First-principles data

Within r²SCAN+D4, SrCaNCl in R3m is found to have an atomic volume of 20.7 Å3/atom.
HfSeS in P3m1 (superlattice, 3/3 stacking) was studied in PET-OMAD-S+D3(BJ) (machine-learned potential), where its atomic volume equals 21.3 Å3/atom.